Computed values

* NbMoSe3Te (Pmn21), nanosheet, 1L nanosheet: MS-PBEl (remark: doubtful: it includes the strain energy of another functional's geometry) formation enthalpy -0.61 eV atom⁻¹
* Hf2Zr2VS10 (P3m1): HSE06+D3(BJ) (remark: doubtful) calculated width of the largest electronic gap close to EF 0.312 eV, calculated HOMO-LUMO gap 0.312 eV
* InGa4As3Sb2 (R3m): DFT (r2SCAN) electronic density of states near the Fermi level (within about 0.4 eV) 0.029 states/eV per atom
* Ta9VMo6 (Cm), far pair: PET-OMat-S (machine-learned potential) defect pairing energy (negative when pairing is favourable) -0.073 eV
* YSc2Cu, (110) slab, slab thickness of about 8 Å, indexed in the ordered cell, Sc atoms nearest the surface replaced with Hf: HISS calculated band gap 0.00 eV
* In3GaAl2P6 (C222): DFT-PBEsol energy at which optical absorption first reaches 10 per micrometre 2.330 eV, R at 589 nm 35.41 %, refractive index at a wavelength of 589 nm 3.924, extinction coefficient at 589 nm 0.231, refractive index at a wavelength of 193 nm 1.169, extinction coefficient at 193 nm 2.637
* HfTe5 (hafnium pentatelluride) (Cm), nanosheet, 3 monolayers: r2SCAN+D3(BJ) (remark: doubtful) electron affinity χ 4.36 eV
* (101)-oriented BaYCo4P4 surface (P4/mmm), t_film = 14.1 Å: DFT-PBEsol surface energy γ 1.40 J m⁻²
* TiMn2S6, neutral vacant S site (Vac_S) (next to 3 Mn) in a sheet, calculated in a cell of 27 atoms: DFT (r2SCAN) net spin magnetization integrated over the cell 20 μ_B, maximum spin magnetic moment on a single atom 3.510 μ_B
* (100)-oriented In2Ga2S5Se surface (C2), t_film = 18.6 Å: hybrid DFT (HSE06) (remark: doubtful: the cells may differ in a second way, such as a distortion that only some of them made, so their differences needn't come from the stated change) IP 6.75 eV
* MgYCu2 (Fm-3m): DFT (r2SCAN) electronic density of states near the Fermi level (within about 0.4 eV) 0.625 states/eV per atom
* Na2Mn3Cl8 (R-3m), Br substituting for Cl (3-fold site), 1 in 16: DFT (r2SCAN) a 7.443 Å, lattice constant c 19.55 Å, mean distance between the dopant and its 3 nearest neighbours 2.685 Å, volumetric strain based on volume per atom 0.752 %
* MnFe2CoNi2 (P4mm): DFT-PBEsol elastic modulus C13 177.9 GPa, elastic modulus C33 370.0 GPa, elastic modulus C44 165.5 GPa, maximum spin magnetic moment on a single atom 2.448 μ_B, Poisson's ratio from the Hill-averaged bulk and shear moduli 0.271, polycrystalline longitudinal sound velocity 6.640 km/s
* ZnGa8Al2 (P4/mmm), neutral vacant Ga site (Vac_Ga) (site 2 of 3), calculated in a cell of 33 atoms: hybrid DFT (HSE06) electronic density of states near the Fermi level (within about 0.4 eV) 0.341 states/eV per atom
* Ba2Pt5Ga4 (Fmmm), Si at the Ga position (Si_Ga), substituted fraction x = 1/12: GAM electronic density of states near the Fermi level (within about 0.4 eV) 0.420 states/eV per atom
* RaBi2O6 (C2/m): DFT (r2SCAN) a 5.641 Å, lattice parameter b 9.762 Å, lattice constant c 5.965 Å, mass per unit volume 7.482 g/cm³, average nearest-neighbor distance 2.199 Å, average bond length from Bi to its 6 closest atoms 2.123 Å
* Mg5Pb3S4Se2Te2 (I4mm): DFT (r2SCAN) V/N 24.4 Å^3/atom
* Ta5NbRh2 (P-4m2), neutral Ta-on-Rh antisite defect (Ta_Rh), 32-atom supercell, referenced to the pure elements: r2SCAN+SOC (remark: doubtful: it includes the strain energy of another functional's geometry) formation enthalpy 1.37 eV
* Au2Sn2Sb (Cmc21), Pb substituting for Sn (next to 3 Au and 1 Sb), 1 in 12: DFT (LDA) electronic density of states near the Fermi level (within about 0.4 eV) 0.406 states/eV per atom
* Hf2Si (dihafnium silicide) (I4/mcm), Cd at the Si position (Cd_Si), 25% Cd-doped: hybrid DFT (HSE06) electronic density of states near the Fermi level (within about 0.4 eV) 0.525 states/eV per atom
* CaAl2Se4 (I422): WC (remark: doubtful) hole effective mass mh* harmonically averaged over directions 0.977 m₀
* (001)-oriented NpSi surface (Cmcm), t_film = 6.8 Å: hybrid DFT (HSE06) E_vac − EF 3.87 eV
* (001)-oriented CsHg2GaSe4 surface (I222), t_film = 9.1 Å: DFT (r2SCAN) IP 5.75 eV
* InCrS3 (Cmc21): rVV10 K0 47 GPa